{"formula": "triclinic Yb₄Hf₃O₁₂", "sg": "No. 2", "xc": "r2SCAN meta-GGA", "mean Bader effective charge QB of Yb [e]": 2.16, "mean Bader effective charge QB of Hf [e]": 2.70, "mean Bader effective charge QB of O [e]": -1.40}